Calculated properties

r2SCAN+rVV10 run on BCl3 adsorbed on amorphous HfO2 with 6.7 OH per nm², coverage 0.84 per nm², intact (remark: one small patch, and a learned potential made the glass; a bond of the surface opens) finished: shortest bond from adsorbate Cl to surface Hf = 2.83 Å, shortest bond from adsorbate B to surface O = 1.40 Å, shortest hydrogen bond (O-H···Cl, from the surface's H to the acceptor) = 2.05 Å, largest change in B-Cl bond length on adsorption = 0.232 Å